Calculated properties

Calculations on KCu₃O₄ (No. 65) with r²SCAN+U+rVV10 yield an atomic volume of 13.9 Å3/atom.